DFT results

transition-state theory on ωB97M-V//r2SCAN+rVV10 run on hydroxylated m-ZrO2(-111) surface (4.5 bridging OH/nm²), tetrakis(dimethylamido)hafnium adsorbed on a full inhibitor layer of (dimethylamino)trimethylsilane (bound by SiMe3(NMe2) + H* → SiC3H9* + C2H7N; 3.0 per nm²), less one molecule per cell,, 1.33 nm² supercell, gas pressure 10 Pa (remark: not checked against measurements; with estimated vibrations) finished: log10 of the equilibrium fractional coverage by the intact molecule, ignoring reactions (250 °C) = -9.2
ωB97M-V//r2SCAN+rVV10 run on atomic F adsorbed on bare GaN(10-10), coverage 1.01 per nm² (remark: not checked against measurements) finished: adsorption energy (negative if bound) = -3.75 eV, adsorption energy (against half a free F2 molecule) = -2.93 eV
HISS run on Hf2=O• dangling bond near the a-HfO2/1L WSe2 interface, 1.2 Å into the amorphous HfO2 from interface 2, total charge 0, reaction: O-H → bare O + H on a nearby anion (remark: one path at one site in one model; may include a change elsewhere in the stack; not checked against measurements) finished: forward barrier = 0.43 eV, reverse barrier = 0.26 eV, reaction energy (final less initial state) = 0.17 eV
r2SCAN+rVV10 run on hydroxylated (010) β-Ga2O3 (OH coverage: 5.8 nm⁻² terminal, 5.8 nm⁻² bridging), band of the Ga-O stretch of OH bonded to Ga (the 3rd highest in wavenumber of 3 such; 2 modes per cell), lateral cell size 1.4 nm² (remark: not checked against measurements; noisy force constants) finished: infrared intensity (per cell, field normal to the surface) = 8.7 km/mol
transition-state theory on rev-vdW-DF2//r2SCAN+rVV10 run on amorphous WO3 surface bearing 4.1 OH groups per square nanometer, a model of the native oxide on W metal, tetrakis(tert-butoxo)hafnium adsorbed, lateral cell area: 1.46 nm² (remark: not checked against measurements; one patch of a glass that a learned potential made) finished: Arrhenius activation energy of molecular desorption (250 °C) = 1.12 eV, log10 of the rate constant of molecular desorption in s⁻¹ (150 °C) = 7.5, log10 of the rate constant of molecular desorption in s⁻¹ (250 °C) = 10.1, log10 of the rate constant of molecular desorption in s⁻¹ (350 °C) = 11.8, log10 of the rate constant of molecular desorption in s⁻¹ (450 °C) = 13.0
ωB97M-V//r2SCAN+rVV10 run on fluorinated (110) surface of rutile SnO2 bearing 9.3 F atoms per nm², reaction Sn* + 4 F* + 2 HCOOH(g) → Sn vacancy + SnF2(HCOO)2(g) + 2 HF(g) at a top Sn atom (originally bonded to 5 O and 1 F), lateral cell area of 1.29 nm² (remark: r2SCAN+rVV10 missed its lab check on which materials etch; sensitive to the slab's thickness) finished: overall reaction energy per atom removed = 5.50 eV
rev-vdW-DF2//r2SCAN+rVV10 run on adsorbate-free GaAs(110), reaction Zn(CH3)2(g) → ZnCH3* + CH3* (dissociative adsorption; ZnCH3 goes to the As atom and CH3 to the Ga atom) at two top atoms that surface each other across a trough (bare Ga and bare As), 1.35 nm² slab cell (remark: r2SCAN+rVV10 missed its lab check on barriers) finished: activation barrier (from the adsorbed state) = 0.09 eV, transition-state energy (relative to the separated reactants) = -0.38 eV, reverse barrier = 0.25 eV, overall barrier (largest rise from any state to a later one) = 0.09 eV
r2SCAN + transition-state theory with a kT/h prefactor run on O vacancy in the vicinity of the a-InGa3Zn2O8/a-HfO2 interface, 5.5 Å into the amorphous HfO2 from interface 2, total charge +1, reaction: H in the O vacancy → the vacancy + H on a nearby anion (remark: one path at one site in one model; not checked against measurements) finished: log10 of the zero-point-corrected forward rate per second (at 125 °C) = -14.9, log10 of the zero-point-corrected forward rate per second (at 400 °C) = -3.3
LAK on r2SCAN geometries run on amorphous InGaZnO4 (a-InGaZnO4), O atom (bonded to 1 In, 1 Ga and 2 Zn; 2.34 Å from the defect) at interstitial H (charge -1; as H on metal; nearest metals Zn at 1.6 Å, Zn at 1.8 Å, Ga at 2.6 Å, Zn at 2.7 Å and In at 3.2 Å) (remark: such values missed their lab check; a learned potential made the glass; usually not the lowest form at this charge) finished: quadrupole coupling C_Q of ¹⁷O = -2.90 MHz
ωB97M-V/SMD//B3LYP-D4 with no outer waters run on the aqueous conversion of [Pb(C5H7O2)(H2O)3]⁺ (roughly square pyramidal, singlet, ligand bound by 2 carbonyl O) to [Pb(C5H7O2)]⁺ (bent, singlet, ligand bound by 2 carbonyl O), balanced by liquid water; ligand, in any protonation state: acetylacetonate (remark: not checked against measurements) finished: standard Gibbs energy change at 25 °C = 6.5 kJ/mol
transition-state theory on HSE06-D3(BJ)//r2SCAN+rVV10 with a CCSD(T) cluster correction run on H-terminated Si(111) with one H per top-layer Si atom, etch step (*Si)GeI3 + HCl(g) → *SiH + GeI3Cl(g) (HCl breaking the last Ge-Si back bond), lateral cell area of 1.15 nm² (remark: r2SCAN+rVV10 missed its lab check on barriers; a lower path may exist) finished: log10 of the rate of crossing the barrier in s⁻¹ (from the gas at 1 Torr, per free site, 25 °C) = -41.0, log10 of the rate of crossing the barrier in s⁻¹ (from the gas at 1 Torr, per free site, 250 °C) = -22.1, log10 of the rate of crossing the barrier in s⁻¹ (from the gas at 1 Torr, per free site, 600 °C) = -11.9, log10 of the rate constant of crossing the barrier in s⁻¹ (from the adsorbed state, 25 °C) = -35.3, log10 of the rate constant of crossing the barrier in s⁻¹ (from the adsorbed state, 250 °C) = -15.1
CCSD(T)//ωB97X-D3(BJ) run on process ZrCl(OH)3(g) + e⁻ → Zr(OH)3(g) + Cl⁺(g) + 2e⁻ (remark: not checked against measurements) finished: thermochemical threshold energy at 0 K = 18.03 eV
r2SCAN+rVV10 run on antipolar Pbca-HfO2 with 12.5% of the host cations replaced by gallium and 12.5% by tantalum, fully relaxed Hf24Ga4Ta4O64 supercell, one special quasi-random structure finished: mean Bader charge of Ga = 2.02 e, mean Bader charge of Hf = 2.73 e, mean Bader charge of Ta = 3.04 e, mean Bader charge of O = -1.34 e
ωB97M-V//ωB97X-D3(BJ) run on gaseous MnO, name: manganese monoxide (remark: not checked against measurements; spin-contaminated) finished: adiabatic ionization energy = 8.49 eV
PBEsol (partly with r2SCAN force constants) + T-matrix and Boltzmann transport run on 4H-silicon carbide, point defect P(C), polytype 4H, cubic (k) C site, charge state +1, N_def = 1E20 cm^-3, carrier scattering of phonons omitted (remark: the same calculation in r2SCAN missed its lab check on dopants that give free carriers; the defect's scattering is probably a little low) finished: mean phonon-defect scattering rate from the force-constant change alone (2 THz) = 0.031 ns⁻¹, mean phonon-defect scattering rate from the force-constant change alone (3 THz) = 0.18 ns⁻¹, mean phonon-defect scattering rate from the force-constant change alone (4 THz) = 0.66 ns⁻¹, mean phonon-defect scattering rate from the force-constant change alone (6 THz) = 6.3 ns⁻¹, mean phonon-defect scattering rate from the force-constant change alone (8 THz) = 88 ns⁻¹, mean phonon-defect scattering rate from the force-constant change alone (12 THz) = 50 ns⁻¹
DFT-PBEsol run on hcp ruthenium metal, point defect V(Ru) (remark: this method missed its lab check) finished: lowest principal value of the elastic dipole (positive if it expands the crystal) = -9.3 eV, middle principal value of the elastic dipole (positive if it expands the crystal) = -8.9 eV, highest principal value of the elastic dipole (positive if it expands the crystal) = -8.9 eV
r2SCAN+rVV10//rev-vdW-DF2 run on adsorbed CH3C(CH2)CH3 on Mo(321) (remark: the same calculation in rev-vdW-DF2 missed its lab check on binding energies) finished: harmonic free energy of adsorption at 10 Pa (200 °C) = -0.71 eV, harmonic free energy of adsorption at 10 Pa (300 °C) = -0.46 eV, harmonic free energy of adsorption at 10 Pa (400 °C) = -0.20 eV
PBE0-D3(BJ)//ωB97X-D3(BJ) run on gaseous RuF2Cl2, name: dichlorodifluororuthenium (remark: a ground state's spin is unsure) finished: electronic energy of the quintet relative to the triplet = -0.12 eV, electronic energy of the singlet relative to the triplet = 0.12 eV
RPBE ΔSCF on r2SCAN+rVV10 geometries run on bare CoSi2(111), ending in a Si-Co-Si trilayer, Hf atom (bonded to 3 N and 5 C) of intact adsorbed HfCp(NMe2)3, coverage 0.91 per nm² (remark: not checked against measurements; less sure for a transition metal in a compound) finished: core-level Hf 4f7/2 binding-energy shift (relative to Hf bonded to 3 N and 5 C in gaseous HfCp(NMe2)3, after adding the adsorbate-free surface's work function) = 1.24 eV
ωB97X-D3(BJ) run on gaseous ReI2, name: rhenium diiodide finished: zero-point energy = 0.030 eV
HSE06 (partly with r2SCAN force constants) + T-matrix and Boltzmann transport run on MgO (space group Fm-3m), B on Mg's site, charge -1, B relaxed off the site, no free-carrier scattering, 1e20 defects/cm³ (remark: the same calculation in r2SCAN missed its lab check on dopants that give free carriers; the defect's scattering is probably a little low) finished: mean phonon-defect scattering rate from the force-constant change alone (2 THz) = 1.2 ns⁻¹, mean phonon-defect scattering rate from the force-constant change alone (3 THz) = 9.9 ns⁻¹, mean phonon-defect scattering rate from the force-constant change alone (4 THz) = 130 ns⁻¹, mean phonon-defect scattering rate from the force-constant change alone (6 THz) = 200 ns⁻¹, mean phonon-defect scattering rate from the force-constant change alone (8 THz) = 170 ns⁻¹, mean phonon-defect scattering rate from the force-constant change alone (12 THz) = 210 ns⁻¹
hybrid DFT (HSE06) run on monoclinic hafnia, point defect V(Hf), spin magnetic moments of 1 and 0 μB in charge states -1 and -2, respectively, metastable in charge state -2 (remark: one charge is never the lowest (negative U); such energies were too low in their lab check) finished: vertical emission energy if radiative (electron capture at charge -1) = 1.36 eV, vertical photoionization energy (electron release from charge -2) = 5.02 eV
hybrid DFT (HSE06) run on anatase titania (space group #141), point defect V(O), charge-state-specific ground-state geometry (remark: not checked against measurements) finished: change in formation energy at -1% strain under uniaxial stress along [100] in the most favourable orientation (charge +2, Fermi level at the valence band top) = -72 meV
transition-state theory on HSE06-D3(BJ)//r2SCAN+rVV10 run on amorphous Al2O3 with 7.2×10¹⁴ OH/cm², reaction WOCl4 → WOCl3* + Cl* (with one of the surface's O pulled off it and onto the W in the product's settled form), 1.11 nm² supercell, gas pressure 10 Pa (remark: r2SCAN+rVV10 missed its lab check on sticking probabilities; a higher saddle may lie on the way; includes a surface proton's move; one patch of a glass that a learned potential made; other bonds change too; the product can fall back, so it assumes a further step that takes 1 s; the slab has a lower form; with estimated vibrations) finished: log10 of the net rate per site in s⁻¹, ignoring competing reactions (150 °C) = 4.1, log10 of the net rate per site in s⁻¹, ignoring competing reactions (250 °C) = 4.0, log10 of the net rate per site in s⁻¹, ignoring competing reactions (350 °C) = 3.7, log10 of the net rate per site in s⁻¹, ignoring competing reactions (450 °C) = 1.9
RPBE on r2SCAN geometries run on Ir (space group Fm-3m), In on Ir's site at the coherent twin boundary on (111) (remark: not checked against measurements) finished: segregation energy (on the site nearest the fault plane, negative if bound) = -0.127 eV
DD-RSH-CAM run on molybdenite (molybdenum disulphide) (space group #194), point defect Sn(S) (remark: a charge may not be stable) finished: transition level above valence band (+1/0) = 0.04 eV, transition level below conduction band (+1/0) = 1.43 eV
CCSD(T)//ωB97X-D3(BJ) run on gas-phase dissociative electron attachment e⁻ + ZrCl(NMe2) → Zr(NMe2) + Cl⁻ (remark: not checked against measurements; a ground state's spin is unsure) finished: thermochemical threshold energy at 0 K = 1.56 eV
ωB97X-D3(BJ) run on gas-phase reaction HN(CH3)2 + SiCl(OSiH3)3 → HCl + Si(OSiH3)3(N(CH3)2), second reactant: a molecular model of a chloride; surface modeled: silica finished: transition-state entropy at 298 K and 1 bar (relative to the separated reactants, singlet path, step 1 of 2) = -234.4 J/(mol K), zero-point contribution to the transition-state enthalpy (relative to the separated reactants, singlet path, step 1 of 2) = 14.2 kJ/mol
hybrid DFT (HSE06) run on wurtzite-type Al0.75Sc0.25N containing Ti at 18.8% of cation sites and charge-balancing cation vacancies at 6.25% of cation sites, zero pressure, one Al24Sc12Ti9N48 SQS, single-domain state (remark: not checked against measurements) finished: piezoelectric constant e33 = 3.56 C/m², piezoelectric constant e31 = -0.50 C/m², piezoelectric constant e15 = -0.09 C/m², piezoelectric constant e31,f of a clamped film = -4.02 C/m²
HISS run on Cl_O in amorphous In-Zn oxide (In:Zn = 1:1), n-type limit (E_F at the CBM), chemical potentials set by ½Cl2 and ½O2, original first shell of the O site: Zn at 1.93 Å, In at 2.11, 2.13 and 2.62 Å (remark: a learned potential made the glass; not checked against measurements; one site in one model; includes a lasting rearrangement of the glass) finished: formation energy (charge +1) = 0.68 eV
RPBE//rev-vdW-DF2 run on reaction Ir(acac)3* → Ir(acac)2* + acac* on Si-terminated IrSi(011) (axes b < a < c), acac: acetylacetonate (remark: DFT didn't follow the whole path; the reactant is unbound in this method, so this means little) finished: activation barrier from the adsorbed reactant = 1.48 eV
ωB97M-V//ωB97X-D3(BJ) run on electron-impact cracking of IrH2 gas to IrH⁺ + H + 2e⁻ (remark: not checked against measurements) finished: thermochemical threshold energy at 0 K = 11.83 eV